| compound | space group | case | theory | remark | result |
|---|---|---|---|---|---|
| amorphous indium gallium zinc oxide with an atomic ratio of In:Ga:Zn = 2:3:1 | - | Zn atom (neighbours O at 1.91, 1.97, 2.01 and 2.05 Å; nearest metal Ga at 2.85 Å; 1.71 Å from the defect) at an O vacancy (charge +2; the missing O was bonded to 1 In, 1 Ga and 1 Zn; nearest metals Zn at 1.7 Å, Ga at 1.9 Å, In at 2.3 Å, Ga at 3.5 Å and Ga at 3.8 Å) | HSE06 on r2SCAN geometries | such values missed their lab check; a learned potential made the glass | ⁶⁷Zn quadrupole coupling constant (C_Q) -26.2 MHz; EFG asymmetry parameter η 0.54 |
| polar Pca2₁ phase of HfO2 with 6.25 cat.% Sc and compensating vacancies on 1.56% of O sites | - | uniform switching with polar-spacer interchange, (111) film, ε_biax = 0%, one quasirandom Hf30Sc2O63 cell | r2SCAN+rVV10 | - | mean anion–cation relative displacement 0.548 Å; path-averaged Z* per anion -1.95 e |
| defective α-AlF3(01-12) surface with one AlF3 added as an ad-unit | - | ligand transfer F* + CCl4 → Cl* + CFCl3, which hands Cl to the added Al atom (originally bonded to 5 F), periodic surface cell, 1.92 nm² in area | ωB97M-V//r2SCAN+rVV10 | r2SCAN+rVV10 missed its lab check on barriers; a higher saddle may lie on the way; the barrier may be largely the molecule's release from another site | activation energy from the adsorbed state 1.49 eV; ETS relative to the separated reactants 0.81 eV |
| CuAl2 | I4/mcm, no. 140 | S randomly substituted for Al, 18% of Al sites, equivalent to 11.9 per 100 total lattice sites | DFT-PBEsol | the lattice partly rebuilt itself on relaxing | typical nearest-neighbor distance d(S–S) 3.30 Å; typical nearest-neighbor distance from S to Cu 2.38 Å; typical nearest-neighbor distance from S to Al 2.38 Å; typical nearest-neighbor distance d(Cu–Cu) 2.45 Å; typical nearest-neighbor distance from Cu to Al 2.48 Å; typical nearest-neighbor distance d(Al–Al) 2.73 Å |
| gas-phase ion-pair formation e⁻ + SnCl2(NMe3) → SnCl2⁻ + NMe3⁺ + e⁻ | - | - | CCSD(T)//ωB97X-D3(BJ) | not checked against measurements | 0 K thermochemical threshold energy 7.46 eV |
| HCOOH* → HCOO* + H* on Mo(110) already carrying 2.7 × 10¹⁴ CH2CHCH2/cm² | - | slab area 1.12 × 10⁻¹⁴ cm² per cell | optB88-vdW//rev-vdW-DF2 | not checked against measurements | reaction energy for separately adsorbed reactants and products -1.23 eV |
| Si2Cl6 on the Co/Si-terminated (100) facet of CoSi after preadsorption of 1.9 Cp rings per nm² | - | slab area 1.56 × 10⁻¹⁴ cm² per cell | rev-vdW-DF2 | - | net charge of the adsorbed species by Bader analysis -0.76 e; ΔWF on adsorption 0.63 eV; highest unscaled harmonic adsorbate frequency ω_max 557 cm⁻¹ |
| 2-atom Sn nanocluster on ML h-BN | - | most stable structure located, not reacted with the substrate | rev-vdW-DF2 | the same calculation in r2SCAN+rVV10 missed its lab check; the program warned about an electronic state | energy released per atom on forming the adsorbed cluster from free gas-phase atoms (positive if exothermic) 1.50 eV |
| reaction Ru(Me-amd)2* + H* → Ru(Me-amd)* + HMe-amd* on Al/Ru-terminated RuAl(110) | - | HMe-amd: N,N'-dimethylacetamidine, Me-amd: N,N'-dimethylacetamidinate | rev-vdW-DF2 | the saddle is only one stage's, and another may be higher; the barrier may be far too high, as the path may not begin at the reactant's lowest pose; DFT didn't follow the whole path | Ru-N bond length in the transition state (breaking bond) 2.22 Å; r(N···H) of the newly forming bond in the transition structure 1.38 Å; absolute value of the transition-state imaginary frequency, frozen slab 1062 cm⁻¹; total net Bader charge of the adsorbed species in the TS geometry -1.64 e; ΔZPE‡ (forward) -0.11 eV |
| reaction Ti(CH3)2Cp2* → Ti(cyclo[CCHCHCHCH])(CH3)2(Cp)* + H* on Si-terminated C54-TiSi2(111) precovered with 3.9 N(CH3)2 per nm² | - | slab area 1.82 × 10⁻¹⁴ cm² per cell | harmonic transition-state theory on RPBE//rev-vdW-DF2 | the surface itself rearranges; the layer rearranges into a higher form than its reference, and a lower one may exist; the search may have missed a lower arrangement of the layer; the barrier may be far too high, as the top wasn't joined to the reactant; no saddle, as the path falls straight to the products; may be too fast, as any rise to the separated fragments isn't counted | base-10 logarithm of the reaction probability per incident gas molecule at 300 °C, if not blocked by the layer -40.8 |
| pristine hexagonal La2O3(0001) | - | reaction La* + 3 HCl(g) + TMEDA(g) → La vacancy holding 3 H + LaCl3(TMEDA)(g) (TMEDA = tetramethylethylenediamine) at a top La atom (originally bonded to 6 O), periodic surface cell, 1.20 nm² in area | ωB97M-V//r2SCAN+rVV10 | not checked against measurements | overall reaction energy, normalized per atom removed -3.23 eV |
| a-Ga-Zn-O (cation ratio Ga:Zn = 1:1) | - | Ga atom (bonded to 4 O; 3.83 Å from the defect) at an O vacancy holding two H (charge +2; as one H on metal and a hydroxyl; the missing O was bonded to 1 Ga and 2 Zn; nearest metals Ga at 1.7 Å, Zn at 2.1 Å, Zn at 2.1 Å, Zn at 2.9 Å and Zn at 3.8 Å) | LAK on r2SCAN geometries | such values missed their lab check; a learned potential made the glass | quadrupole interaction constant C_Q of the ⁷¹Ga nucleus -13.9 MHz |
| gaseous GaCpCl2 | - | name: dichloro(cyclopentadienyl)gallium | CCSD(T)//ωB97X-D3(BJ) | not checked against measurements | vertical ionization energy 9.35 eV; adiabatic IE with rearrangement upon ionization 8.64 eV; AEA with rearrangement upon electron attachment 1.46 eV; VDE of the anion after isomerisation 2.96 eV |
| gaseous B(iPr)3 | - | name: triisopropylborane | ωB97M-V without VV10//ωB97X-D3(BJ) | - | permanent dipole moment 0.00 D |
| bilayer of MoSiGeN4 (N-Si-N-Mo-N-Ge-N from the bottom) in AbBcBbA BcCaCcB stacking | - | sites labeled bottom to top, uppercase for anions and lowercase for cations | HSE06 on r2SCAN+rVV10 geometries | not checked against measurements | energy of the valence band top at the Gamma point measured from the vacuum level above -6.177 eV; share of the VBM partial charge density in layer 1 from the bottom 2 %; share of the VBM partial charge density in layer 2 from the bottom 98 %; CBM at K vs. vacuum (top surface) -4.729 eV; CBM weight on layer 1 from the bottom 100 %; CBM weight on layer 2 from the bottom 0.00 % |
| hydroxylated β-Ga2O3(010), with 5.8 terminal OH and 5.8 bridging OH per nm² | - | reaction O-H* + Sn(OMe)4 → O-Sn(OMe)3* + MeOH (first ligand exchange), 1.37 nm² cell | HSE06-D3(BJ)//r2SCAN+rVV10 | r2SCAN+rVV10 missed its lab check on barriers; a higher saddle may lie on the way | TS energy vs. separated reactants -2.15 eV; reverse activation energy from the adsorbed products 0.02 eV |